DFT results

## ordered Hf0.5Zr0.5O2 (Pc, No. 7), complex formed by Zr-site Al and O-site N (AlZr–NO), polar orthorhombic phase, Hf and Zr in alternate (001) planes, charge +3, spin 1/2, on the O site with 1 Hf and 2 Zr at a mean 2.11 Å, about C1 symmetry, nucleus: Hf with 7 O at 2.06 to 2.30 Å, 3.1 Å from the atom with the most spin
HSE06 results
remark: the isotropic part lacks core polarization
¹⁷⁷Hf HFC principal value Aii (lowest in magnitude): 17.0 MHz
principal component of A(¹⁷⁷Hf) with the second-largest magnitude: 17.2 MHz
¹⁷⁷Hf A-tensor eigenvalue of largest magnitude: 25.5 MHz

## polar orthorhombic HfO2 (Pca21, No. 29), complex formed by Hf-site Si and Hf-site Ti (SiHf–TiHf), charge +1, spin 1/2, about C1 symmetry, nucleus: Hf with 7 O at 2.00 to 2.58 Å, 2.58 Å from the atom with the most spin
HSE06 results
remark: a lower, rearranged state exists; the electron may be partly the host's own; the isotropic part lacks core polarization
¹⁷⁷Hf HFC principal value Aii (lowest in magnitude): -5.70 MHz
principal component of A(¹⁷⁷Hf) with the second-largest magnitude: -6.53 MHz
¹⁷⁷Hf A-tensor eigenvalue of largest magnitude: -6.73 MHz

## hafnon (HfSiO4), complex formed by Si-site B and a vacant O site (BSi–VO), charge +2, spin 1/2, about Cs symmetry, nucleus: Hf with 8 O at 2.10 to 2.31 Å, 4.07 Å from the atom with the most spin
HSE06 results
remark: the isotropic part lacks core polarization
¹⁷⁷Hf HFC principal value Aii (lowest in magnitude): -6.46 MHz
principal component of A(¹⁷⁷Hf) with the second-largest magnitude: -8.84 MHz
¹⁷⁷Hf A-tensor eigenvalue of largest magnitude: -9.30 MHz